- Ga$_2$AlInP$_4$ in Pmm2, no. 25: PET-MAD-S 1.6+D3(BJ) (machine-learned potential) volume 21.3 Å³/atom
- ZnO in P4$_{2}$/mnm, +2.4% [001] uniaxial strain, lateral dimensions fixed: PET-OMAD-S (machine-learned potential) energy relative to the unstrained cell 5.052 meV/atom, uniaxial stress, positive in tension 5.405 GPa